crystal  space group  case  functional  remark  result
Ru(EtCp)(dmpd) adsorbed on Ru(0001) precovered with 3.8 NH per nm²  -  1.59 nm² cell, dmpd: 2,4-dimethylpentadienyl  optB88-vdW//rev-vdW-DF2  the same calculation in rev-vdW-DF2 missed its lab check on clean surfaces  adsorption energy E_ads (negative = bound) -0.95 eV; adsorption energy relative to that on the clean surface (positive = destabilized) 0.54 eV
clean C54-TiSi2(001) with adsorbed RuO4  -  coverage 0.64 per nm², intact  rev-vdW-DF2  partly dissociated, with a bond stretched by over 18%; the thin slab distorts; the surface is metastable, as it has a lower form; at best metastable, as a reacted form is lower in r2SCAN+rVV10; a bond of the surface opens  shortest interfacial O-Ti bond, adsorbate O to substrate Ti 1.75 Å
dissociation step *MoO(CH2CHCH2) → *MoO + *CH2CHCH2 on the (110) facet of Mo  -  -  harmonic transition-state theory on RPBE//rev-vdW-DF2  no saddle, as the path falls straight to the products  log10(k_f/s⁻¹) at 200 °C -1.3; log10(k_f/s⁻¹) at 300 °C 1.1; log10(k_f/s⁻¹) at 400 °C 2.7; common logarithm of the rate constant of the back reaction in s⁻¹ per site, at 300 °C and unit coverages 5.3
reaction Cu(Cp)* + O* → Cu* + cyclo[CH(O)CHCHCHCH]* on Cu(111)  -  -  optB88-vdW//rev-vdW-DF2  this method puts whole depositions too far uphill  ΔE_r (each adsorbed species calculated separately) 0.84 eV
4H-SiC  P63mc  vacancy of C next to a vacancy of C, 4H polytype, charge +1, spin 1/2, on the hexagonal site of C and the quasi-cubic site of C, about Cs symmetry, nucleus: C with 4 Si at 1.88 to 1.89 Å, 4.69 Å from the atom with the most spin, mean of 2 alike  HSE06 hybrid DFT  -  smallest-magnitude principal value of the ¹³C hyperfine tensor 5.22 MHz; intermediate-magnitude principal value of the ¹³C hyperfine tensor 5.28 MHz; principal ¹³C hyperfine coupling constant of largest magnitude 8.71 MHz; core-polarization correction to the ¹³C Fermi-contact hyperfine coupling -1.10 MHz
cleavage of acac* into CH3C(O)CHC(CH2)O* and H* on Ni/Si-terminated NiSi(111)  -  acac: acetylacetonate  harmonic transition-state theory on optB88-vdW//rev-vdW-DF2  the same calculation in rev-vdW-DF2 missed its lab check on barriers  log10(k_f/s⁻¹) at 200 °C 5.7; log10(k_f/s⁻¹) at 300 °C 6.9; log10(k_f/s⁻¹) at 400 °C 7.7; common logarithm of the rate constant of the back reaction in s⁻¹ per site, at 300 °C and unit coverages 4.6
amorphous SiO2 with 4.1 OH per nm², carrying the product of O-H* + Mo(C6H6)2 → O-Mo(C6H6)(C6H6·H)*  -  reaction Mo(C6H6)(C6H6·H)* + H2 → Mo(C6H6·H)(H2)* + C6H6 (with further changes of bonds, with the co-reactant's H-H bond parted), 1.45 nm² cell  r²SCAN+rVV10  not checked against measurements; a lower path may exist; from a constrained structure, not a true saddle; one patch of a glass that a learned potential made; the precursor's own reaction is doubtful; the slab has a lower form  reaction barrier from the adsorbed state 1.15 eV; transition-state energy relative to the separated reactants 1.06 eV
free-standing (-111) slab of monoclinic (P21/c) HfO2 with 8 cation layers  -  with 4 H2O taken up on each face per 44 Å² cell  r²SCAN+rVV10  not checked against measurements  ⟨q_Bader⟩ of cations in cation layer 1 (surface layer = 1, average of both faces) 2.66 e; ⟨q_Bader⟩ of cations in cation layer 2 (surface layer = 1, average of both faces) 2.66 e; ⟨q_Bader⟩ of cations in cation layer 3 (surface layer = 1, average of both faces) 2.66 e; ⟨q_Bader⟩ of cations in cation layer 4 (surface layer = 1, average of both faces) 2.66 e
amorphous InGaZnO4  -  Ga atom (with a share of the trapped electrons; neighbours O at 1.87, 1.89 and 1.96 Å; nearest metal In at 2.63 Å; 1.69 Å from the defect) at an O vacancy (charge 0; the missing O was bonded to 2 In and 1 Ga; nearest metals Ga at 1.7 Å, In at 1.9 Å, In at 2.7 Å, In at 3.5 Å and In at 3.6 Å)  HSE06 on r²SCAN geometries  such values missed their lab check; a learned potential made the glass  ⁷¹Ga quadrupolar coupling constant C_Q 19.5 MHz; electric-field-gradient (EFG) asymmetry η 0.29
amorphous Ga-Zn-O with Ga:Zn = 2:1  -  13 non-hydroxyl O atoms (those within 4 Å of the defect) at interstitial H (charge -1; as a hydroxyl; nearest metals Ga at 2.5 Å, Ga at 2.5 Å, Zn at 2.6 Å, Zn at 2.7 Å and Ga at 3.1 Å)  r2SCAN meta-GGA  not checked against measurements; a learned potential made the glass; metals trap two of the electrons, and in HSE06 such forms are almost never as stable as charge +1; includes a lasting rearrangement of the glass; without the cell's charged background, about 0.2 eV higher per unit of positive charge  mean initial-state O 1s core-level shift (CLS) in binding energy vs. the same atoms without the defect -0.11 eV
pristine W(110)  -  tricarbonyl(trimethylenemethane)ruthenium adsorbed on a full inhibitor layer of butylphosphonic acid (bound by BuPO3H2 → PC4H10O3* + ½ H2; 5.4 per nm²), 1.48 nm² cell  rev-vdW-DF2//r²SCAN+rVV10  not checked against measurements  E_ads of the molecule (negative = bound) -0.36 eV
a-SiOC with 9% C and no H, with a single Ga interstitial  -  charge +1, mean over cells  DD-PBE0 on r²SCAN geometries  not checked against measurements; the glass is a bond-switching model  ΔE‡ for 10 Å migration from the lowest-energy site 0.47 eV